First-principles data

According to rev-vdW-DF2, Sb2Se2Te (space group R-3m) (remark: without LO-TO splitting) has an ω_max(Γ) of 187 cm^-1.